DFT results

| compound | case | method | remark | result |
|---|---|---|---|---|
| pristine amorphous HfO2 | reaction Ru(tmm)(CO)3 → Ru(tmm)(CO)2* + CO (Ru(tmm)(CO)3 = tricarbonyl(trimethylenemethane)ruthenium), A = 1.19 nm² per cell | r2SCAN+rVV10 | one patch of a glass that a learned potential made | Bader charge of the reacting O atom at the transition state -1.26 e; Bader charge of the reacting Ru atom at the transition state 0.93 e; Bader charge of the reacting C atom at the transition state 1.15 e |
| bare TiN(100) | full inhibitor layer of (dimethylamino)dimethyl(octyl)silane (bound by SiMe2(nOct)(NMe2) → SiC12H28N* + ½ H2), 1.78 nm² cell, 1.1 molecules per nm² | RPBE//r2SCAN+rVV10 | r2SCAN+rVV10 missed its lab check on layers' densities and losses; this layer may not form | average energy change of the reaction per molecule 1.94 eV |
| clean W(110) surface | reaction [C4H9S]* + AlMe3 → Me* + [C4H9S]AlMe2* (AlMe3 = trimethylaluminium) at a full inhibitor layer of butanethiol (bound by BuSH → C4H9S* + ½ H2; 6.1 per nm²), less one molecule per cell,, in-plane cell area 1.48 nm², pressure of the gas 10 Pa | transition-state theory on r2SCAN+rVV10 | not checked against measurements; from a constrained structure, not a true saddle; the reference layer relaxed to a lower form; the true top may be higher; with estimated vibrations | log10 of the pre-exponential factor for the reaction from the adsorbed state in s⁻¹ at 250 °C 9.7 |
| bare Cu(111) | reaction Ru(chd)(CO)3 → Ru(chd)(CO)2* + CO* (Ru(chd)(CO)3 = tricarbonyl(1,3-cyclohexadiene)ruthenium) at a full inhibitor layer of acetylacetone (enol) (bound by Hacac → C5H7O2* + ½ H2; 2.7 per nm²), 1.48 nm² cell | rev-vdW-DF2//r2SCAN+rVV10 | not checked against measurements; an unconfirmed saddle; the inhibitors move aside, over an unknown barrier | apparent barrier (transition state vs. separated reactants) 0.88 eV; activation barrier relative to the adsorbed state 1.03 eV; transition-state energy difference between the inhibited and uninhibited surfaces (inhibited − uninhibited, each at its best site) 1.31 eV |